Crystal & Theory & Remark & Energy of substitutional O relative to the lowest-energy O configuration there [eV] & Energy difference between interstitial O and the most stable state of O there [eV] \\
\hline
diffusive transport of oxygen along the Σ3[1-10](111) symmetric tilt GB in copper (fcc) & GGA-PBEsol & the same calculation in r2SCAN missed its lab check & 0.33 & 0.00 \\
O diffusion along the Σ3 (112)[1-10] symmetric tilt grain boundary in fcc Al & RPBE & the same calculation in r2SCAN missed its lab check & 0.39 & 0.00 \\
O diffusion along the Σ13 (31-40)[0001] symmetric tilt grain boundary in hcp Ru & RPBE & the same calculation in r2SCAN missed its lab check & 0.55 & 0.00 \\